Simulation summary

- a free-standing (101) film of 8 cation layers cut from non-polar orthorhombic (Pbcn) Hf0.5Zr0.5O2, indexed on a 4.9 × 5.7 × 5.2 Å cell, Hf and Zr in alternate planes, with 2 H2O taken up on each face per 41 Å² cell: r2SCAN+rVV10 (remark: not checked against measurements; it may have no barrier to the lower form; sensitive to the arrangement of H; only metastable) mean bond length in cation layer 1 (counted from the face with the higher vacuum level) 2.075 Å, mean bond length in cation layer 2 (counted from the face with the higher vacuum level) 2.117 Å, mean bond length in cation layer 3 (counted from the face with the higher vacuum level) 2.090 Å, mean bond length in cation layer 4 (counted from the face with the higher vacuum level) 2.089 Å, mean bond length in cation layer 5 (counted from the face with the higher vacuum level) 2.090 Å, mean bond length in cation layer 6 (counted from the face with the higher vacuum level) 2.090 Å